Simulation summary

interstitial H near the interface of amorphous Al2O3 on ZnO(11-20), site in a-Al₂O₃ at 1.8 Å from interface no. 1, bound to 1 O in the +1 state and to 1 Al in the -1 state / HSE (remark: one site in one model; this method missed its lab check) / isotropic hyperfine coupling constant A_iso of the 1H nucleus with the most spin density, charge state 0: 1035.2 MHz